Calculations on the (100) face of tetragonal FePtNi2 [No. 139] (7.3 Å thick) with r²SCAN yield an electronic DOS in a window of about ±0.2 eV centered on the Fermi energy of 0.886 states/eV per atom, a spin polarization P close to the Fermi level of -63.41 % and a largest single-site spin moment (m_max) of 3.307 μ_B.
With HSE12s, we obtain for a Cd dopant on a Ru site (Cd(Ru)) (site 2 of 2) in orthorhombic Ru2Si [No. 62] (1 of 16 replaced) an electronic DOS in a window of about ±0.4 eV centered on the Fermi energy of 0.449 states/eV per atom.
Calculations on a neutral Sc vacancy (V(Sc)) (12-fold site) in trigonal Sc6RuP2 [No. 157] (27-atom simulation cell, with respect to the elemental phases) with HSE06 (remark: doubtful: it includes the strain energy of another functional's geometry) yield a formation energy of 1.25 eV.
Calculations on monoclinic TiNi3Si4 [No. 6] with HSE06 yield an electronic DOS in a window of about ±0.4 eV centered on the Fermi energy of 0.354 states/eV per atom.
With HSE06, we obtain for tetragonal Y4Ni8AlGaGe6 [No. 121] a formation energy of -0.76 eV/atom.
Calculations on a neutral Te-on-Se antisite (site 2 of 4) in HfZrSe2Te2 [P3m1] (48-atom cell, from the pure elements) with rev-vdW-DF2 (remark: doubtful: it includes the strain energy of another functional's geometry) yield a formation energy of 0.74 eV.
Calculations on a neutral interstitial B atom (B(i)) in rhombohedral Y3Cu2Ga7 [No. 166] (48-atom simulation cell, with respect to the elemental phases) with r²SCAN yield a formation energy of 2.16 eV.
Calculations on the (100) surface of USi2 [I41/amd] (5.8 Å film) with HSE06 yield a work function Φ of 3.76 eV. In the lab, USi2 (phase not stated) shows a work function of 3 eV (thermionic emission).